Calculated properties

ScMg5Rh6 in Cmmm by DFT-r2SCAN → interband ε2 (3 eV) 8.7, interband ε2 (5 eV) 7.4
Mn3AlC in Pm-3m by DFT-r2SCAN → interband ε2 (0.5 eV) 36, interband ε2 (0.75 eV) 35, interband ε2 (1 eV) 30, interband ε2 (1.25 eV) 21, interband ε2 (1.5 eV) 23, interband ε2 (2 eV) 17